| Crystal | Symmetry | Case | Functional | Remark | Result |
|---|---|---|---|---|---|
| amorphous In-Zn oxide (In:Zn = 2:1) | - | Zn atom (bonded to 4 O; 3.92 Å from the defect) at interstitial H (charge -1; as H on metal; nearest metals Zn at 1.7 Å, In at 2.1 Å, In at 2.2 Å, In at 3.0 Å and In at 3.0 Å) | LAK on r2SCAN geometries | such values missed their lab check; a learned potential made the glass; usually not the lowest form at this charge | quadrupole coupling C_Q of ⁶⁷Zn 22.7 MHz |
| HfO2:(Mg,W) in the polar Pca2₁ phase, on 6.25% and 6.25% of cation sites respectively | - | stress-free, one Hf28Mg2W2O64 SQS, monodomain, 1 = long axis, 3 = polarization direction with fluorite as the nonpolar reference | LDA | not checked against measurements | piezoelectric constant e33 -1.50 C/m²; piezoelectric constant e31 -1.60 C/m²; piezoelectric constant e32 -1.34 C/m²; piezoelectric constant e15 -0.22 C/m²; piezoelectric constant e24 0.71 C/m² |
| β-Ga2O3 | C2/m | Be on Ga's site next to Sn on Ga's site, charge +1, spin 1/2, on the Ga site with 4 O at a mean 1.84 Å and the Ga site with 6 O at a mean 2.00 Å, about Cs symmetry, nucleus: Ga with 6 O at 1.94 to 2.09 Å, 4.18 Å from the atom with the most spin, mean of 2 alike | r2SCAN on HSE06 geometries | the isotropic part lacks core polarization; in a test radical the isotropic part was over 25% off the all-electron value | isotropic ⁶⁹Ga hyperfine coupling a -6.16 MHz; axial ⁶⁹Ga hyperfine coupling b (A∥ = a + 2b) 0.20 MHz |
| amorphous InGaZnO4 with a low mass density of 5.24 g cm⁻³ | - | O atom (neighbours Ga at 1.84 Å (which has 4 O), Zn at 1.99 Å (4 O), In at 2.11 Å (5 O), In at 2.61 Å (4 O); 3.28 Å from the defect) at an O vacancy with one H 2.6 Å away (charge -1; as H on metal; the missing O was bonded to 2 In and 2 Zn; the metals nearest to the vacant site are In at 1.6 Å, In at 2.0 Å, Zn at 2.2 Å, Zn at 2.3 Å and Ga at 3.4 Å) | r2SCAN | not checked against measurements; a learned potential made the glass; metals trap two of the electrons, and in HSE06 such forms are almost never as stable as charge +1; without the cell's charged background, about 0.2 eV higher per unit of positive charge; with the core hole its sign may differ | initial-state O 1s binding-energy shift (relative to its element's mean in the defect-free film) -0.35 eV; initial-state O 1s binding-energy shift (relative to the same atom without the defect) -0.44 eV |
| bare β-Si3N4 (10-10) surface | - | surface N atom (bonded to 3 Si; 2.0 Å below the adsorbate-free surface's top heavy atom; N-Si 1.73 to 1.78 Å; one of 2 alike) beside reacted WF6 (split into F4W (on N) and 2 × F (on Si)), surface coverage 0.76 nm⁻² | r2SCAN on r2SCAN+rVV10 geometries | other products may be lower | Bader charge of N (ground state) -2.31 e; Bader charge of N (with the core hole, counting its charge) -1.74 e |
| bond scission of adsorbed SiBr2N(CH3)2 that gives N(CH3)2* and SiBr2* on the Si-terminated (110) surface of Mo5Si3 | - | - | rev-vdW-DF2 | not checked against measurements | reaction energy (each species adsorbed separately) -0.59 eV |
| second intermediate in the aqueous cleavage of the Si-O bond of Si-OH at a corner of the cube Si8O12, whose other corners bear H (a cluster model of SiO2) by water | - | 3 further explicit waters, in pure water, associative path; at this point: adduct | ωB97M-V/SMD//B3LYP-D4 | - | Si-O Wiberg bond order (bond to the leaving group) 0.72; intrinsic atomic orbital charge on the central Si 1.88 e; intrinsic atomic orbital charge on the leaving O -0.92 e |
| c-boron nitride | - | magnesium–vacancy pair moving on the boron sublattice, path: the lowest for long-range travel, charge -4 | HSE06 | the pair may not be bound; not checked against measurements | lowest principal value of the saddle's elastic dipole less the ground state's orientation average (positive if it expands the crystal) -10.6 eV; middle principal value of the saddle's elastic dipole less the ground state's orientation average (positive if it expands the crystal) -3.2 eV; highest principal value of the saddle's elastic dipole less the ground state's orientation average (positive if it expands the crystal) 17.6 eV |
| polar orthorhombic (Pca21) HfO2 with Sc on 6.25% of the cation sites and compensating vacancies on 1.56% of the O sites | - | (001) film at +3% biaxial strain, one quasi-random Hf30Sc2O63 cell, uniform polarization reversal through the tetragonal structure | r2SCAN+rVV10 | not checked against measurements; the tetragonal structure is no minimum here, so the path may pass by others | energy of the reversed state relative to the start, with the dopants left in place 6.6 meV per formula unit; spontaneous polarization (half the charge switched along c) 38.8 μC/cm² |
| single S adatom on the Ti(0001) surface | - | - | r2SCAN+rVV10 | this method missed its lab check on barriers | hopping diffusion barrier in the easiest direction 0.179 eV |
| zincblende indium monophosphide | F-43m | substitutional technetium on the indium site, q = 0 | r2SCAN | such values missed their lab check, which had only other elements; one k-point can split like atoms by about 0.3 eV | initial-state P 2p binding-energy shift from the perfect crystal (mean over 4 atoms 2.3 Å from the defect's centre) 0.17 eV; initial-state In 3d binding-energy shift from the perfect crystal (mean over 11 atoms 4.1 Å from the defect's centre) -0.01 eV; initial-state P 2p binding-energy shift from the perfect crystal (mean over 4 atoms 4.9 Å from the defect's centre) -0.05 eV |
| wurtzite gallium mononitride | - | substitutional oxygen on the nitrogen site neighboring substitutional iron on the gallium site, charge 0, spin 2, about Cs symmetry, nucleus: Ga with 4 N at 1.91 to 1.97 Å, 3.18 Å from the atom with the most spin, mean of 2 alike | HSE06 | the isotropic part lacks core polarization | principal ⁶⁹Ga hyperfine value (smallest in size) 4.00 MHz; principal ⁶⁹Ga hyperfine value (middle in size) 4.95 MHz; principal ⁶⁹Ga hyperfine value (largest in size) 6.37 MHz |
| the reaction Ir(MeCp)(chd)* → Ir(MeCp)* + chd* on Ir(211) precovered with 5.5 H per nm² | - | 1.82 nm² cell, chd: 1,3-cyclohexadiene | optB88-vdW//rev-vdW-DF2 | the same calculation in rev-vdW-DF2 missed its lab check on clean surfaces' barriers; an adsorbate's ring lies on the surface, and has nearly left its metal | activation barrier from the adsorbed reactant 0.39 eV |
| polar tetragonal (P4mm) PbTiO3(001) slab between the (001) faces of two short-circuited iron electrodes | - | PbO-ended film 17 cation planes thick, bcc Fe electrodes in-plane matched to the film, abrupt single-domain, plane numbering increasing along P | r2SCAN+rVV10 | not checked against measurements | out-of-plane polar cation-anion offset in cation plane 13 0.40 Å; out-of-plane polar cation-anion offset in cation plane 14 0.31 Å; out-of-plane polar cation-anion offset in cation plane 15 0.38 Å; out-of-plane polar cation-anion offset in cation plane 16 0.33 Å; out-of-plane polar cation-anion offset in cation plane 17 0.19 Å |
| bond-cleaving attack of water, assisted by H3PO4, on the Si–N bond of the SiON cluster model Si(OSiH3)(NH2)2-NHSiH3 in the aqueous phase | - | associative pathway, 3 additional explicit waters, etchant concentration 1 mol/L | ωB97M-V/SMD//B3LYP-D4 | this method missed its lab check; probably overstates the barrier, as another protonated group would leave first; another of the molecules may react from a side branch more easily; ωB97M-V's Si-N barriers are far below those from measured etch rates | Gibbs energy barrier at 25 °C (largest rise from the reactants or any minimum reached first) 62.3 kJ/mol; log10 of the Eyring rate per bond in s⁻¹ (25 °C, 1 mol/L of etchant) 1.9 |
| Mo((CH3)3CN)2(NH3)* → Mo((CH3)3CN)2(NH2)* + H* on Mo/N-terminated β-Mo2N(001) | - | - | RPBE//rev-vdW-DF2 | the program warned about an electronic state | activation barrier from the adsorbed reactant 1.26 eV |